First-principles data

Task: estimate the HSE06 result for the vacancy–silicon complex (V_C–Si_C) in 4H-SiC (4H polytype, charge +1, spin 1/2, on the quasi-cubic site of C and the quasi-cubic site of C, about C1 symmetry, nucleus: C with 4 Si at 1.84 to 1.91 Å, 1.84 Å from the atom with the most spin).
Answer: smallest-magnitude principal value of the ¹³C hyperfine tensor 12.0 MHz, intermediate-magnitude principal value of the ¹³C hyperfine tensor 12.1 MHz, ¹³C hyperfine tensor eigenvalue with the largest absolute value 22.6 MHz and core-polarization correction to the ¹³C Fermi-contact hyperfine coupling -3.17 MHz

Q: What does HSE06 give for the carbon–carbon complex (C_i–C_i) in cubic diamond (C) (charge -1, spin 1/2, about C1 symmetry, nucleus: C with 3 C at 1.28 to 1.41 Å, part of the defect, 2.36 Å from the atom with the most spin)?
A: The smallest-magnitude principal value of the ¹³C hyperfine tensor is 1.39 MHz, the intermediate-magnitude principal value of the ¹³C hyperfine tensor is 2.27 MHz, the ¹³C hyperfine tensor eigenvalue with the largest absolute value is 3.78 MHz and the core-polarization correction to the ¹³C Fermi-contact hyperfine coupling is 0.74 MHz.